When H diffusion along the Σ11 (113)[1-10] symmetric tilt grain boundary in fcc Ag is calculated with DFT (PBEsol) (remark: the same calculation in r2SCAN missed its lab check), the ΔE_seg (reference: most stable solute site in bulk Ag, negative = segregation favored) is -0.09 eV.